Calculations on the dissociation of NbOBr3⁻ into NbBr3⁻ and O in the gas phase with ωB97M-V//ωB97X-D3(BJ) (remark: not checked against measurements; unsure, as CCSD(T) disagrees) yield a D(0 K) of 7.43 eV.
With r2SCAN-D4//ωB97X-D3(BJ), we obtain for SO2F⁺ formation from gas-phase SO2F2 (e⁻ + SO2F2 → SO2F⁺ + F + 2e⁻) (remark: not checked against measurements) a 0 K thermochemical limit for the reaction of 15.07 eV.
Calculations on the point defect As_i in monoclinic HfO2 in P2_1/c with DD-RSH-CAM yield a distance between As and its nearest neighbor O in the +5 charge state of 1.73 Å, a distance between As and its nearest neighbor O in the +3 charge state of 1.71 Å, a distance between As and its nearest neighbor O in the +1 charge state of 2.04 Å, a distance between As and its nearest neighbor O in the -1 charge state of 1.88 Å and a distance between As and its nearest neighbor Hf in the -3 charge state of 2.49 Å.
With LAK on r2SCAN geometries, we obtain for an O atom (bonded to 2 Ga and 1 Zn; 3.78 Å from the defect) at interstitial H (charge +1; as a hydroxyl; nearest metals In at 2.6 Å, In at 2.7 Å, Ga at 3.0 Å, Ga at 3.1 Å and Zn at 3.1 Å) in a-InGaZnO4 at a low density of 5.24 g/cm³ (remark: such values missed their lab check; a learned potential made the glass) an oxygen-17 quadrupolar coupling C_Q of 4.95 MHz.
Calculations on decomposition of surface-bound Ru(CH3C(O)CHC(CH2)O) to adsorbed Ru and adsorbed CH3C(O)CHC(CH2)O on ruthenium (0001) with optB88-vdW//rev-vdW-DF2 (remark: the same calculation in rev-vdW-DF2 missed its lab check) yield an E_a from the adsorbed reactant of 0.51 eV.
With r2SCAN with spin–orbit coupling + Boltzmann transport with a constant mean free path, we obtain for CsCl-type LuIr (r2SCAN-relaxed structure) (remark: the same calculation in r2SCAN missed its lab check; the mean Hall coefficient's sign depends on the scattering that is assumed) an ordinary Hall coefficient for ω_cτ ≪ 1 at 295 K (R_H < 0 for electrons) of 3.29 ×10⁻¹⁰ m³/C.
Calculations on cyclo-[CCCCHCHCH] on Al-terminated Al3Ti(110) with RPBE//rev-vdW-DF2 (remark: the same calculation in rev-vdW-DF2 missed its lab check) yield an E_f (vs. CH4(g), H2(g)) of 9.15 eV.
Calculations on the aqueous equilibrium [CrO3F]⁻ + HF ⇌ [CrO2F2(OH)]⁻ with LC-ωPBE-D3(BJ)/SMD//B3LYP-D4 with no outer waters (remark: not checked against measurements, and ωB97M-V/SMD's mean absolute error on binding constants is 8.1 log units) yield a log K_eq at 25 °C of -11.8.
With transition-state theory on HSE06-D3(BJ)//r2SCAN+rVV10, we obtain for the reaction O-H* + Hf(NMe2)4 → O-Hf(NMe2)3* + HNMe2 (Hf(NMe2)4 = tetrakis(dimethylamido)hafnium) at a full inhibitor layer of (dimethylamino)trimethylsilane (bound by SiMe3(NMe2) + H* → SiC3H9* + C2H7N; 3.0 per nm²), less one molecule per cell, on hydroxylated monoclinic ZrO2(-111) facet bearing 4.5 bridging OH groups per square nanometer (1.33 nm² supercell, gas pressure 10 Pa) (remark: not checked against measurements; with estimated vibrations) a log10 of net reaction events per site per second at 150 °C, disregarding competing reactions of 0.5, a log10 of net reaction events per site per second at 250 °C, disregarding competing reactions of -0.8 and a log10 of net reaction events per site per second at 350 °C, disregarding competing reactions of -1.6.
Calculations on O-deficient, Lu-doped monoclinic HfO2 (P21/c), 12.5% of cation sites holding Lu and 3.12% of O sites empty for charge neutrality (zero pressure, one Hf28Lu4O62 SQS) with HSE06 (remark: not checked against measurements) yield a minimum pseudocubic lattice parameter of 5.176 Å, a b_pc (a_pc ≤ b_pc ≤ c_pc) of 5.183 Å and a longest cell edge in the pseudocubic setting of 5.330 Å.
With rev-vdW-DF2, we obtain for dissociation of adsorbed P2 into 2 adsorbed P atoms on Mo(321) (remark: not checked against measurements) a reaction energy with each species adsorbed separately of -1.56 eV.
Calculations on an In atom (neighbours O at 2.01, 2.10, 2.18, 2.22 and 2.22 Å; nearest metal Zn at 2.99 Å; 5.12 Å from the defect) at an O vacancy (charge +1; the missing O was bonded to 3 In; nearest metals In at 2.3 Å, In at 2.4 Å, In at 2.8 Å, In at 3.0 Å and In at 3.2 Å) in amorphous In-Zn-O with In:Zn = 5:1 with r2SCAN (remark: a learned potential made the glass; it may ionize in a larger cell; this form is never the stable one in HSE06) yield a site-projected s spin magnetisation (PAW sphere) of 0.003 electrons, an atomic p spin population (PAW sphere) of 0.001 electrons and a d-orbital spin population in the atom's PAW sphere of 0.000 electrons.